{"compound": "Br-terminated Si(100)-(2×1) (one Br per dimer atom)", "system": "one impact of a neutral 5 eV F atom, normal incidence, aim point 0.1 Å from the highest-lying Si, line–atom distances 0.77 Å (Br, 2.1 Å above top) and 0.10 Å (Si, at top), 0 K slab, at the peak of the force on the projectile", "method": "RPBE on r²SCAN geometries", "remark": "not checked against measurements; one trajectory, not a mean", "potential energy U, with U = 0 for the slab at rest and the projectile infinitely far away [eV]": 2.93}
{"compound": "uncovered (-111) face of HfO2 in the monoclinic phase", "system": "one impact of a neutral 25 eV Kr atom, along the surface normal, aiming point 0.1 Å from the uppermost Hf atom, trajectory missing O at the top by 1.69 Å and Hf 0.9 Å below the top by 0.10 Å, 0 K slab, at the instant of maximum force on the projectile", "method": "r²SCAN+rVV10 on r²SCAN geometries", "remark": "not checked against measurements; one trajectory, not a mean", "potential energy U, with U = 0 for the slab at rest and the projectile infinitely far away [eV]": 17.93}